Relaxed structures from a DFT study of these cases:
- a Si dangling bond (backed by two Si and one Ge, a centre of the Pb family) with added O near the interface of SiO2 on Si0.75Ge0.25(001) strained to Si
- a Si dangling bond (backed by two Si and one Ge, a centre of the Pb family) near the interface of SiO2 on Si0.75Ge0.25(001) strained to Si

They can include metastable forms and reference structures, such as a clean host or a free molecule. Learned potentials proposed many of the starting structures, and made any amorphous part.

A periodic cell (Ge20H5O70Si113, charge +1), relaxed in r2SCAN:
208
Lattice="10.8886 0 0 0 10.8886 0 0.5327 0.1803 30.2467" pbc="T T T"
O 2.798 8.215 0.14
O 8.319 2.725 0.243
Si 4.387 4.128 0.648
Si 1.635 7.122 0.575
Si 3.926 9.335 0.605
Si 1.268 1.311 0.711
Si 7.44 7.396 0.748
Si 9.131 9.12 0.735
Si 7.241 1.583 0.757
Si 9.43 3.802 0.819
Si 2.79 5.436 1.835
Si 5.566 8.222 1.926
Si 2.82 0.06 1.951
Si 8.309 5.544 1.955
Si 0.083 8.223 1.958
Si 5.676 2.786 2.054
Si 8.281 10.866 2.085
Si 10.925 2.642 2.171
Si 4.188 6.795 3.241
Si 4.203 1.419 3.315
Si 1.487 4.097 3.314
Si 1.461 9.577 3.328
Si 6.992 4.171 3.39
Si 9.687 6.823 3.365
Si 6.838 9.568 3.393
Si 9.602 1.299 3.502
Si 2.858 8.192 4.637
Si 2.864 2.78 4.697
Ge 5.519 5.468 4.727
Si 8.282 8.206 4.696
Ge 5.494 0.037 4.777
Si 8.302 2.773 4.768
Ge 0.124 5.43 4.754
Ge 0.112 10.846 4.826
Ge 1.504 1.422 6.139
Si 4.178 4.1 6.141
Ge 1.523 6.855 6.115
Ge 6.928 6.86 6.132
Si 4.139 9.516 6.127
Ge 6.918 1.426 6.159
Si 9.65 4.073 6.17
Si 9.597 9.498 6.172
Si 5.534 2.774 7.529
Si 8.287 5.444 7.502
Si 2.857 5.469 7.526
Si 5.527 8.212 7.518
Si 10.988 8.171 7.513
Si 2.82 10.887 7.512
Si 8.279 10.903 7.53
Si 11.006 2.751 7.558
Si 4.159 1.399 8.839
Si 9.631 1.376 8.903
Si 1.499 4.111 8.896
Si 6.937 4.097 8.88
Si 4.188 6.847 8.903
Si 9.633 6.807 8.859
Si 1.46 9.524 8.876
Si 6.901 9.554 8.882
Si 2.865 2.755 10.246
Si 8.274 8.164 10.201
Ge 5.492 10.931 10.237
Si 8.298 2.763 10.265
Ge 5.559 5.449 10.274
Ge 10.994 5.463 10.28
Si 2.831 8.216 10.272
Ge 10.969 10.849 10.293
Ge 1.515 1.377 11.645
Ge 6.868 1.438 11.65
Si 9.569 9.447 11.648
Si 4.199 4.082 11.67
Si 9.647 4.091 11.677
Ge 6.958 6.84 11.687
Ge 1.483 6.862 11.721
Si 4.152 9.584 11.666
Si 8.137 10.785 12.92
Si 11.025 2.729 13.005
Si 2.885 5.438 13.046
Si 5.531 8.242 12.985
Si 5.555 2.817 13.123
Si 8.338 5.451 13.083
Si 10.912 8.173 13.121
Si 2.856 10.938 13.11
Si 9.503 1.3 14.107
Si 4.222 6.896 14.34
Si 1.569 4.02 14.387
Si 6.853 9.508 14.439
Si 1.391 9.598 14.41
Si 4.234 1.427 14.497
Si 6.967 4.184 14.492
Si 9.642 6.739 14.562
Si 8.266 2.559 15.637
Si 10.738 10.952 15.604
Si 2.71 8.116 15.668
Ge 5.748 5.799 15.819
Si 8.254 8.203 15.832
Si 3.113 2.972 15.875
Ge 11.074 5.235 15.889
Ge 5.498 10.872 15.914
O 0.408 1.511 16.494
Si 10.211 3.139 16.754
Si 3.721 9.671 17.047
Si 4.229 4.625 17.063
Si 1.774 6.509 17.137
Si 9.383 9.77 17.106
Si 7.22 1.109 17.158
O 2.546 2.417 17.38
Ge 6.814 7.27 17.517
O 2.443 10.686 17.473
Si 1.606 1.158 17.673
O 3.018 5.577 17.652
O 8.309 10.882 17.678
H 10.234 3.08 18.228
O 5.052 4.006 18.321
O 6.795 2.02 18.436
O 1.097 7.204 18.438
O 10.057 9.029 18.403
Si 5.147 8.668 18.619
O 0.698 1.087 18.965
O 7.624 4.488 19.014
Si 6.364 3.444 19.075
O 9.554 6.478 19.095
Si 10.632 7.703 19.162
Si 7.989 6.059 19.342
O 5.823 9.939 19.412
O 4.619 7.628 19.773
Si 11.086 1.175 20.504
O 5.919 3.195 20.593
O 9.467 1.103 20.683
O 11.036 8.138 20.662
O 7.763 6.303 20.938
Si 5.653 10.468 20.943
O 4.703 0.876 21.023
O 0.733 2.59 21.022
O 3.326 3.053 21.197
O 0.804 10.729 21.191
Si 4.542 7.737 21.4
Si 4.782 2.434 21.461
O 7.11 10.894 21.457
O 1.634 4.987 21.707
Si 10.959 9.375 21.712
Si 8.651 0.24 21.814
O 3.04 7.323 21.83
O 4.955 9.264 21.785
Si 1.873 3.373 21.854
O 9.381 9.687 21.924
O 5.548 6.724 22.136
Si 7.033 6.148 22.392
Si 2.388 6.078 22.639
O 7.014 4.602 22.877
O 5.259 2.596 22.995
O 0.786 9.026 23.096
O 8.741 1.005 23.223
O 1.714 2.807 23.35
O 3.576 5.256 23.368
O 7.712 7.019 23.575
O 1.42 6.615 23.806
Si 6.257 3.546 23.855
H 2.138 3.24 24.1
Si 0.677 7.96 24.299
O 10.039 7.597 24.555
Si 8.128 1.224 24.699
O 7.263 2.591 24.673
O 5.405 4.385 24.945
Si 3.981 5.135 24.924
Si 8.55 7.2 24.954
O 7.217 10.821 25.112
O 2.798 4.22 25.561
O 4.081 6.596 25.586
O 1.322 8.561 25.629
O 9.375 1.431 25.704
O 8.581 5.791 25.766
O 7.977 8.398 25.891
O 5.46 8.857 25.941
Si 6.903 9.59 26.134
H 2.799 10.576 26.052
O 0.766 2.732 26.377
Si 4.581 7.693 26.671
Si 2.154 9.434 26.707
Si 10.17 2.244 26.848
Si 2.043 3.598 26.852
O 9.335 3.596 27.191
Si 8.931 5.17 27.224
O 3.292 8.43 27.318
O 3.103 2.638 27.597
O 6.938 10.233 27.627
O 5.257 4.196 27.674
O 1.635 4.824 27.81
O 5.456 6.873 27.771
O 1.141 9.986 27.843
O 10.167 6.029 27.866
O 5.37 1.483 27.967
O 10.362 1.201 28.079
O 7.606 5.323 28.132
Si 4.557 2.848 28.264
Si 6.02 5.468 28.359
Si 6.152 0.263 28.705
Si 0.558 5.565 28.758
Si 11.02 10.794 28.812
O 9.904 9.768 29.403
O 1.34 6.779 29.491
O 5.101 10.213 29.511
H 7.693 7.343 29.56
O 7.212 0.958 29.701
O 10.889 4.494 29.825
O 4.414 3.13 29.855
H 2.32 2.426 29.957
O 5.734 5.401 29.96
O 0.907 0.384 30.144

A periodic cell (Ge20H5O70Si113, charge +1), relaxed in r2SCAN:
208
Lattice="10.8886 0 0 0 10.8886 0 0.5327 0.1803 30.2467" pbc="T T T"
O 2.804 8.22 0.144
O 8.319 2.73 0.24
Si 4.394 4.124 0.637
Si 1.645 7.124 0.575
Si 3.935 9.337 0.609
Si 1.277 1.304 0.701
Si 7.249 1.579 0.749
Si 9.141 9.121 0.746
Si 9.43 3.805 0.822
Si 7.444 7.402 0.755
Si 2.799 5.439 1.834
Si 5.572 8.23 1.935
Si 2.83 0.069 1.952
Si 5.682 2.788 2.048
Si 8.311 5.55 1.96
Si 0.093 8.226 1.962
Si 8.291 10.875 2.091
Si 0.037 2.639 2.164
Si 4.188 6.807 3.247
Si 4.207 1.433 3.316
Si 1.484 4.105 3.309
Si 1.466 9.591 3.328
Si 6.987 4.183 3.389
Si 9.687 6.837 3.368
Si 6.84 9.584 3.398
Si 9.604 1.319 3.512
Si 2.861 8.211 4.645
Si 2.864 2.796 4.695
Ge 5.52 5.484 4.733
Si 8.285 8.225 4.7
Ge 5.498 0.057 4.782
Si 8.299 2.798 4.775
Ge 0.124 5.447 4.753
Ge 0.123 10.866 4.827
Ge 1.514 1.44 6.148
Si 4.17 4.12 6.141
Ge 1.516 6.879 6.117
Ge 6.926 6.883 6.135
Si 4.142 9.542 6.137
Ge 6.911 1.454 6.166
Si 9.64 4.109 6.178
Si 9.596 9.531 6.169
Si 8.276 0.045 7.532
Si 5.523 2.803 7.538
Si 10.998 2.774 7.545
Si 2.85 5.491 7.527
Si 8.282 5.486 7.525
Si 5.532 8.24 7.526
Si 10.989 8.216 7.51
Si 2.841 10.921 7.537
Si 4.181 1.432 8.886
Si 9.622 1.419 8.899
Si 1.484 4.126 8.883
Si 6.912 4.132 8.889
Si 4.18 6.877 8.896
Si 9.626 6.883 8.865
Si 1.462 9.565 8.882
Si 6.903 9.591 8.891
Ge 10.988 5.509 10.235
Si 8.281 8.243 10.24
Ge 5.534 0.075 10.292
Si 2.841 2.786 10.264
Si 8.275 2.796 10.264
Ge 5.534 5.489 10.288
Si 2.835 8.25 10.268
Ge 10.97 10.91 10.288
Si 9.598 4.186 11.616
Ge 1.497 1.412 11.684
Ge 6.927 1.462 11.729
Si 4.157 4.121 11.684
Ge 1.483 6.87 11.682
Ge 6.933 6.901 11.679
Si 4.146 9.616 11.676
Si 9.588 9.558 11.684
Si 10.985 2.872 12.936
Si 10.929 8.192 13.044
Si 5.537 8.296 13.01
Si 5.496 2.821 13.103
Si 2.865 5.502 13.087
Si 8.284 5.497 13.07
Si 2.835 10.934 13.139
Si 8.279 10.915 13.104
Si 9.577 1.612 14.271
Si 1.498 4.073 14.388
Si 6.833 4.246 14.431
Si 4.235 6.944 14.386
Si 1.453 9.46 14.394
Si 4.2 1.434 14.509
Si 9.599 6.858 14.466
Si 6.875 9.558 14.458
O 10.584 1.094 15.458
Si 8.12 2.774 15.69
Ge 11.041 5.493 15.823
Si 2.814 8.164 15.782
Si 8.21 8.195 15.839
Si 2.904 2.859 15.873
Ge 5.62 5.717 15.861
Ge 5.532 10.909 15.925
Si 0.336 10.583 16.061
Si 9.801 3.817 16.826
O 2.086 2.116 17.103
Si 4.092 4.482 17.095
Si 7.272 1.119 17.151
Si 1.795 6.561 17.184
Si 3.941 9.639 17.209
Si 9.403 9.645 17.186
Ge 6.883 7.09 17.498
O 8.427 10.923 17.567
Si 1.64 0.656 17.67
O 2.92 5.484 17.703
H 10.313 3.221 18.082
O 2.95 10.656 18.078
O 5.01 3.869 18.299
O 6.797 1.911 18.493
O 1.062 7.232 18.468
O 9.833 8.859 18.566
Si 5.343 8.511 18.659
O 0.595 0.937 18.872
O 7.604 4.364 19.032
Si 6.322 3.338 19.089
O 9.6 6.275 19.18
Si 10.581 7.586 19.256
Si 8.006 5.926 19.363
O 6.008 9.772 19.484
O 4.712 7.492 19.781
Si 11.062 1.052 20.427
O 5.869 3.139 20.606
O 9.448 0.986 20.681
O 11.002 8.009 20.753
O 0.727 2.466 20.947
O 7.721 6.215 20.938
O 4.759 0.768 20.998
Si 5.702 10.352 20.979
O 0.804 10.62 21.135
O 3.302 2.899 21.228
Si 4.545 7.633 21.399
Si 4.774 2.316 21.475
O 7.119 10.787 21.589
O 1.625 4.872 21.66
Si 10.979 9.299 21.747
Si 1.832 3.252 21.822
O 3.029 7.208 21.768
O 4.931 9.166 21.784
Si 8.671 0.168 21.867
O 9.413 9.626 22.018
O 5.53 6.638 22.188
Si 7.017 6.062 22.408
Si 2.364 5.976 22.59
O 7.009 4.513 22.88
O 5.263 2.488 23.005
O 0.853 8.988 23.12
O 8.783 0.993 23.242
O 1.616 2.728 23.329
O 3.549 5.173 23.344
O 7.709 6.94 23.577
O 1.389 6.531 23.746
Si 6.243 3.463 23.86
H 2.034 3.175 24.073
Si 0.688 7.883 24.283
O 10.033 7.566 24.506
Si 8.15 1.186 24.713
O 7.255 2.534 24.699
O 5.379 4.316 24.928
Si 3.967 5.089 24.898
Si 8.56 7.15 24.943
O 7.254 10.768 25.108
O 4.096 6.56 25.542
O 2.777 4.205 25.56
O 1.32 8.421 25.649
O 9.384 1.404 25.73
O 8.615 5.745 25.762
O 7.985 8.341 25.889
O 5.473 8.824 25.92
H 2.752 10.49 25.982
Si 6.92 9.544 26.129
O 0.775 2.711 26.392
Si 4.592 7.653 26.637
Si 2.141 9.356 26.684
Si 10.184 2.22 26.866
Si 2.053 3.577 26.861
O 9.349 3.57 27.219
Si 8.954 5.146 27.23
O 3.308 8.388 27.299
O 3.126 2.617 27.588
O 6.945 10.195 27.623
O 5.293 4.165 27.666
O 5.468 6.838 27.739
O 1.658 4.796 27.837
O 1.139 9.934 27.82
O 10.193 6.012 27.858
O 5.389 1.46 27.966
O 10.388 1.176 28.094
O 7.63 5.319 28.135
Si 4.579 2.826 28.258
Si 6.04 5.447 28.346
Si 6.172 0.239 28.7
Si 0.577 5.557 28.762
Si 11.048 10.76 28.807
O 9.922 9.754 29.413
O 1.354 6.778 29.489
O 5.118 10.201 29.514
H 7.695 7.353 29.565
O 7.234 0.938 29.695
O 4.424 3.121 29.848
O 10.895 4.503 29.838
O 5.74 5.395 29.947
H 2.315 2.433 29.952
O 0.962 0.348 30.125

A periodic cell (Ge20H5O70Si113, charge +1), relaxed in r2SCAN:
208
Lattice="10.8886 0 0 0 10.8886 0 0.5327 0.1803 30.2467" pbc="T T T"
O 2.811 8.215 0.141
O 8.326 2.727 0.24
Si 4.4 4.135 0.638
Si 1.65 7.122 0.577
Si 3.937 9.334 0.612
Si 1.284 1.295 0.704
Si 9.142 9.121 0.744
Si 7.25 1.581 0.75
Si 9.439 3.8 0.82
Si 7.452 7.396 0.756
Si 2.806 5.438 1.837
Si 5.578 8.222 1.933
Si 2.834 0.058 1.959
Si 5.687 2.788 2.047
Si 8.322 5.542 1.96
Si 0.097 8.22 1.959
Si 8.291 10.87 2.089
Si 0.047 2.63 2.164
Si 4.217 1.423 3.316
Si 1.498 4.093 3.307
Si 4.2 6.797 3.251
Si 1.475 9.572 3.331
Si 7.004 4.168 3.393
Si 9.701 6.824 3.368
Si 6.849 9.571 3.398
Si 9.616 1.301 3.51
Si 2.872 8.196 4.65
Si 2.875 2.783 4.695
Ge 5.532 5.466 4.731
Si 8.295 8.207 4.697
Ge 5.509 0.044 4.781
Si 8.318 2.777 4.778
Ge 0.14 5.43 4.752
Ge 0.127 10.838 4.827
Ge 1.522 1.415 6.134
Si 4.19 4.098 6.144
Ge 1.534 6.855 6.121
Ge 6.942 6.86 6.133
Si 4.156 9.528 6.138
Ge 6.932 1.429 6.169
Si 9.67 4.081 6.179
Si 9.608 9.498 6.176
Si 5.55 2.78 7.54
Si 2.869 5.465 7.529
Si 8.304 5.456 7.512
Si 5.546 8.216 7.52
Si 11.001 8.178 7.519
Si 2.852 10.912 7.528
Si 8.29 10.901 7.538
Si 11.02 2.733 7.552
Si 4.202 1.411 8.883
Si 9.628 1.385 8.912
Si 1.53 4.071 8.881
Si 6.949 4.108 8.888
Si 9.646 6.821 8.875
Si 4.2 6.854 8.896
Si 1.473 9.551 8.863
Si 6.918 9.55 8.896
Ge 10.993 5.396 10.226
Si 2.84 8.237 10.242
Si 8.295 8.188 10.237
Si 2.916 2.78 10.293
Si 8.277 2.757 10.286
Ge 5.583 5.474 10.278
Ge 5.534 10.925 10.282
Ge 10.989 10.878 10.289
Ge 1.494 6.804 11.592
Ge 1.543 1.392 11.652
Ge 6.893 1.427 11.738
Si 4.267 4.128 11.729
Si 9.635 4.083 11.673
Ge 6.965 6.857 11.715
Si 9.597 9.5 11.665
Si 4.154 9.58 11.674
Si 11.048 2.761 12.993
Si 2.954 5.579 13.021
Si 10.906 8.04 12.964
Si 5.55 8.277 13.016
Si 8.264 10.871 13.044
Si 8.315 5.42 13.098
Si 2.818 10.892 13.117
Si 5.558 2.809 13.224
Si 1.536 4.212 14.25
Si 1.394 9.344 14.244
Si 9.707 1.34 14.292
Si 6.859 9.58 14.444
Si 4.106 1.442 14.546
Si 9.578 6.799 14.509
Si 4.252 6.992 14.451
Si 7.069 4.114 14.596
Si 10.816 10.583 15.511
Si 2.795 3.033 15.803
Ge 0.284 5.523 15.796
Ge 5.673 5.654 15.847
Si 8.123 8.154 15.833
Si 2.83 8.354 15.837
Ge 5.597 0.155 15.905
Si 8.621 2.683 15.856
O 1.197 0.231 16.4
O 1.465 2.632 17.007
Si 10.59 3.576 16.986
Si 4.095 4.504 17.105
Si 9.322 9.668 17.064
Si 7.376 1.193 17.176
Si 1.865 6.659 17.165
Si 3.897 10.004 17.239
Ge 6.718 7.177 17.517
Si 1.597 1.055 17.681
O 2.993 5.581 17.688
O 8.345 10.852 17.663
O 3.06 0.414 18.001
O 4.953 3.847 18.323
O 10.023 8.956 18.366
O 6.826 1.98 18.488
H 10.497 3.636 18.459
O 1.085 7.176 18.491
Si 5.212 8.7 18.669
O 0.471 1.049 18.812
O 7.535 4.47 19.009
Si 6.311 3.388 19.089
O 9.51 6.418 19.071
Si 10.583 7.649 19.157
Si 7.937 6.03 19.338
O 5.996 9.855 19.539
O 4.576 7.66 19.771
Si 11.002 1.141 20.405
O 5.878 3.163 20.611
O 9.401 1.107 20.704
O 10.938 8.086 20.669
O 0.739 2.534 20.891
O 7.737 6.276 20.937
O 4.697 0.822 21.033
Si 5.672 10.428 21.03
O 0.75 10.685 21.049
O 3.296 2.994 21.196
Si 4.503 7.717 21.401
Si 4.753 2.38 21.473
O 7.073 10.913 21.639
O 1.6 4.941 21.654
Si 10.925 9.36 21.671
Si 1.825 3.324 21.796
O 2.997 7.287 21.8
O 4.926 9.229 21.839
Si 8.638 0.253 21.879
O 9.364 9.698 21.948
O 5.506 6.679 22.11
Si 6.993 6.117 22.384
Si 2.331 6.042 22.597
O 6.979 4.569 22.865
O 5.22 2.558 23.008
O 0.806 9.044 23.038
O 8.8 1.022 23.279
O 1.599 2.766 23.288
O 3.513 5.23 23.348
O 7.66 6.989 23.574
O 1.337 6.595 23.737
Si 6.22 3.521 23.852
H 2.009 3.197 24.047
Si 0.647 7.969 24.234
O 9.989 7.671 24.468
Si 8.118 1.225 24.729
O 7.232 2.578 24.678
O 5.364 4.377 24.924
Si 3.937 5.124 24.899
Si 8.535 7.205 24.926
O 7.209 10.81 25.108
O 2.76 4.21 25.544
O 4.049 6.591 25.552
O 1.301 8.537 25.577
O 8.644 5.801 25.742
O 9.332 1.436 25.77
O 7.946 8.377 25.884
O 5.434 8.855 25.93
H 2.761 10.563 26.002
Si 6.882 9.579 26.127
O 0.753 2.72 26.388
Si 4.547 7.687 26.644
Si 2.116 9.422 26.66
Si 10.158 2.255 26.885
Si 2.031 3.592 26.85
O 9.341 3.62 27.218
Si 8.944 5.197 27.219
O 3.254 8.424 27.284
O 3.105 2.641 27.59
O 6.925 10.222 27.621
O 5.269 4.188 27.661
O 1.629 4.822 27.807
O 5.413 6.867 27.752
O 1.095 9.98 27.787
O 10.171 6.051 27.883
O 5.369 1.48 27.968
O 10.364 1.221 28.122
O 7.597 5.37 28.088
Si 4.56 2.848 28.258
Si 6.012 5.476 28.337
Si 6.155 0.26 28.704
Si 0.565 5.57 28.763
Si 11.026 10.789 28.808
O 9.91 9.771 29.412
O 1.359 6.777 29.493
O 5.109 10.214 29.519
H 7.703 7.345 29.567
O 7.224 0.955 29.692
O 4.418 3.139 29.848
O 10.899 4.498 29.831
O 5.744 5.404 29.942
H 2.332 2.42 29.958
O 0.963 0.349 30.12

A periodic cell (Ge20H5O70Si113, net moment 1 μB), relaxed in r2SCAN:
208
Lattice="10.8886 0 0 0 10.8886 0 0.5327 0.1803 30.2467" pbc="T T T"
O 2.813 8.217 0.134
O 8.328 2.727 0.231
Si 4.399 4.125 0.632
Si 1.652 7.121 0.573
Si 3.942 9.334 0.607
Si 1.284 1.302 0.697
Si 7.255 1.578 0.745
Si 7.452 7.401 0.75
Si 9.149 9.119 0.741
Si 9.437 3.801 0.821
Si 2.806 5.436 1.83
Si 2.837 0.066 1.947
Si 5.579 8.227 1.931
Si 5.689 2.788 2.041
Si 8.319 5.548 1.955
Si 0.101 8.224 1.958
Si 8.298 10.873 2.085
Si 0.045 2.635 2.16
Si 4.198 6.802 3.244
Si 4.216 1.431 3.311
Si 1.493 4.1 3.305
Si 1.475 9.587 3.326
Si 6.996 4.18 3.385
Si 9.697 6.834 3.364
Si 6.849 9.581 3.394
Si 9.612 1.313 3.508
Si 2.871 8.207 4.642
Si 2.874 2.792 4.692
Ge 0.136 5.444 4.749
Ge 5.53 5.48 4.73
Si 8.296 8.221 4.696
Ge 5.508 0.055 4.777
Si 8.309 2.793 4.77
Ge 0.132 10.863 4.824
Ge 1.525 1.436 6.146
Si 4.18 4.115 6.139
Ge 1.529 6.875 6.116
Ge 6.938 6.879 6.133
Si 4.153 9.538 6.132
Ge 6.923 1.45 6.163
Si 9.653 4.103 6.17
Si 9.607 9.527 6.167
Si 5.535 2.799 7.534
Si 11.01 2.771 7.541
Si 2.861 5.486 7.525
Si 8.298 5.48 7.517
Si 5.543 8.236 7.522
Si 11.001 8.213 7.506
Si 2.852 10.915 7.532
Si 8.288 10.931 7.531
Si 4.192 1.426 8.881
Si 9.635 1.417 8.898
Si 1.495 4.121 8.882
Si 6.929 4.129 8.881
Si 4.194 6.872 8.894
Si 9.64 6.875 8.859
Si 1.473 9.56 8.88
Si 6.915 9.585 8.89
Ge 10.999 5.505 10.235
Si 8.296 8.234 10.233
Ge 5.545 0.07 10.288
Si 2.855 2.78 10.257
Si 8.288 2.794 10.261
Ge 5.557 5.485 10.279
Si 2.846 8.242 10.266
Ge 10.985 10.909 10.284
Si 9.609 4.186 11.621
Ge 1.507 1.416 11.681
Ge 6.939 1.456 11.724
Si 4.181 4.118 11.667
Ge 1.5 6.86 11.685
Ge 6.953 6.895 11.68
Si 9.6 9.55 11.673
Si 4.156 9.61 11.675
Si 10.999 2.871 12.929
Si 10.939 8.187 13.036
Si 5.551 8.291 13.006
Si 5.512 2.82 13.094
Si 2.891 5.481 13.075
Si 8.295 5.496 13.082
Si 2.845 10.932 13.133
Si 8.294 10.906 13.086
Si 9.575 1.61 14.254
Si 1.506 4.089 14.38
Si 6.858 4.213 14.442
Si 4.257 6.928 14.38
Si 1.475 9.443 14.388
Si 4.212 1.435 14.5
Si 9.631 6.855 14.476
Si 6.885 9.559 14.453
O 10.616 1.05 15.383
Si 8.205 2.799 15.689
Ge 11.054 5.455 15.79
Si 2.835 8.152 15.768
Si 8.222 8.194 15.831
Si 2.907 2.859 15.855
Ge 5.64 5.699 15.855
Ge 5.553 10.923 15.921
Si 0.345 10.57 16.044
Si 9.616 4.063 16.992
Si 7.299 1.165 17.123
O 2.122 2.101 17.096
Si 4.083 4.488 17.084
Si 1.772 6.556 17.143
Si 3.952 9.639 17.19
Si 9.4 9.658 17.178
Ge 6.896 7.086 17.495
O 8.428 10.939 17.559
Si 1.645 0.652 17.652
O 2.912 5.494 17.682
H 10.271 3.32 18.099
O 2.946 10.637 18.069
O 4.977 3.88 18.313
O 1.049 7.237 18.439
O 6.797 1.941 18.472
Si 5.344 8.507 18.642
O 9.829 8.877 18.566
O 0.611 0.933 18.868
Si 6.284 3.34 19.103
O 7.531 4.39 19.16
O 9.597 6.306 19.244
Si 10.587 7.604 19.246
Si 8.001 5.945 19.38
O 5.996 9.763 19.494
O 4.709 7.487 19.772
Si 11.041 1.063 20.405
O 5.806 3.082 20.607
O 9.425 0.975 20.654
O 11.042 8.043 20.736
O 0.67 2.486 20.94
O 4.715 0.721 21.043
O 7.717 6.283 20.958
Si 5.689 10.329 20.987
O 0.793 10.658 21.158
O 3.249 2.85 21.271
Si 4.539 7.613 21.385
Si 4.728 2.275 21.491
O 1.609 4.875 21.637
O 7.102 10.785 21.597
Si 10.981 9.318 21.737
Si 8.661 0.161 21.846
Si 1.778 3.253 21.82
O 3.017 7.206 21.758
O 4.944 9.132 21.802
O 9.409 9.622 22.006
O 5.495 6.597 22.186
Si 6.999 6.061 22.4
Si 2.346 5.975 22.57
O 7.005 4.502 22.855
O 5.239 2.475 23.016
O 0.843 9.002 23.121
O 8.784 0.988 23.225
O 1.522 2.768 23.338
O 3.52 5.16 23.334
O 7.656 6.929 23.602
O 1.371 6.53 23.728
Si 6.236 3.458 23.837
H 1.977 3.198 24.068
Si 0.667 7.88 24.264
O 10.009 7.562 24.47
Si 8.151 1.188 24.692
O 7.252 2.533 24.681
O 5.38 4.325 24.907
Si 3.964 5.089 24.878
Si 8.544 7.147 24.937
O 7.26 10.77 25.103
O 4.096 6.564 25.518
O 2.784 4.207 25.561
O 1.286 8.398 25.647
O 9.385 1.413 25.713
O 8.622 5.746 25.762
O 7.988 8.34 25.894
O 5.476 8.827 25.913
H 2.729 10.466 25.939
Si 6.924 9.546 26.123
O 0.778 2.712 26.389
Si 4.591 7.652 26.616
Si 2.126 9.341 26.661
Si 10.184 2.219 26.855
Si 2.058 3.577 26.857
O 9.352 3.569 27.215
Si 8.958 5.146 27.228
O 3.302 8.382 27.274
O 3.129 2.614 27.584
O 6.949 10.196 27.617
O 5.299 4.159 27.655
O 5.465 6.832 27.719
O 1.662 4.795 27.833
O 1.141 9.933 27.805
O 10.196 6.009 27.86
O 5.391 1.456 27.959
O 10.386 1.169 28.077
O 7.63 5.318 28.129
Si 4.583 2.824 28.252
Si 6.039 5.445 28.335
Si 6.177 0.238 28.696
Si 0.583 5.554 28.762
Si 11.052 10.758 28.796
O 9.93 9.752 29.405
O 1.361 6.776 29.485
O 5.124 10.198 29.51
H 7.7 7.355 29.56
O 7.239 0.941 29.686
O 4.432 3.12 29.84
O 10.904 4.496 29.835
O 5.736 5.397 29.933
H 2.327 2.434 29.952
O 0.972 0.353 30.105
